DFT results

vacancy-ordered double perovskite Rb2HfBr6 in Fm-3m / perturbation theory for the dielectric response (r²SCAN) / electronic permittivity behind the polarons: 3.31
CsGeF3 in R3m / perturbation theory for the dielectric response (r²SCAN) / electronic permittivity behind the polarons: 2.54
Rb2PtS2 in Immm / perturbation theory for the dielectric response (r²SCAN) / electronic permittivity behind the polarons: 4.98
Sr2MgP2 in Ibam / perturbation theory for the dielectric response (r²SCAN) / electronic permittivity behind the polarons: 6.89
MgSeS in Pmn21 / perturbation theory for the dielectric response (r²SCAN) / electronic permittivity behind the polarons: 5.72
MgAl2Se4 in R-3m / perturbation theory for the dielectric response (r²SCAN) / electronic permittivity behind the polarons: 5.25
CsCaAs in P4/nmm / perturbation theory for the dielectric response (r²SCAN) / electronic permittivity behind the polarons: 5.47
Li2PbSe2 in P-3m1 / perturbation theory for the dielectric response (r²SCAN) / electronic permittivity behind the polarons: 7.15
RbBaP in Pnma / perturbation theory for the dielectric response (r²SCAN) / electronic permittivity behind the polarons: 5.98
KYSe2 in R-3m / perturbation theory for the dielectric response (r²SCAN) / electronic permittivity behind the polarons: 4.97
ordered KScSe1.5S0.5 in R3m / perturbation theory for the dielectric response (r²SCAN) / electronic permittivity behind the polarons: 5.69
TlGeBrF2 in P21/m / perturbation theory for the dielectric response (r²SCAN) / electronic permittivity behind the polarons: 3.86
Zn2GeSe4 in I-42m / perturbation theory for the dielectric response (r²SCAN) / electronic permittivity behind the polarons: 6.81
Sr2ZnP2 in Ibam / r²SCAN / electronic permittivity behind the polarons: 7.93 / static permittivity behind the polarons: 17.9
PbGeF6 in R-3 / perturbation theory for the dielectric response (r²SCAN) / electronic permittivity behind the polarons: 2.77
CsYTe2 in R-3m / perturbation theory for the dielectric response (r²SCAN) / electronic permittivity behind the polarons: 5.83
Rb2PdSe2 in Immm / perturbation theory for the dielectric response (r²SCAN) / electronic permittivity behind the polarons: 5.71
dicesium telluride in Pnma / perturbation theory for the dielectric response (r²SCAN) / electronic permittivity behind the polarons: 4.10
NaZr2N3 in Immm / r²SCAN / electronic permittivity behind the polarons: 8.79 / static permittivity behind the polarons: 100.3
BiI2Br in C2/m / perturbation theory for the dielectric response (r²SCAN) / electronic permittivity behind the polarons: 6.11
Na4InBr5 in I4/mmm / perturbation theory for the dielectric response (r²SCAN) / electronic permittivity behind the polarons: 3.76
SrY2Te4 in P2/m / perturbation theory for the dielectric response (r²SCAN) / electronic permittivity behind the polarons: 6.76
rhombohedral perovskite cesium trichlorogermanate / perturbation theory for the dielectric response (r²SCAN) / electronic permittivity behind the polarons: 3.91
Ca2ZnP2 in Cmc21 / r²SCAN / electronic permittivity behind the polarons: 8.39 / static permittivity behind the polarons: 15.9